Calculations on C4 Cl3 Co1 O4 Pb1 (space group R3) with r2SCAN+D3(BJ) yield a cell volume per atom of 20.1 Å^3/atom.
Calculations on Ta3B2 (space group P4/mbm) (-1.5% biaxial strain in the (110) plane) with r2SCAN meta-GGA yield a computed E_gap of 0.00 eV.
Calculations on Bi2 S3 Sb2 Te3 (space group Pm) with r2SCAN+D3(BJ) (remark: doubtful: the gap is so narrow that the bands may be inverted) yield a harmonic average of the effective mass of holes over crystal directions of 0.171 m_0.
Calculations on ordered PbS₀.₂Se₀.₈ (space group C2/m) (+2% biaxial strain in the (001) plane) with PET-MAD-S 1.6 (machine-learned potential) yield a cell volume per atom of 29.6 Å^3/atom.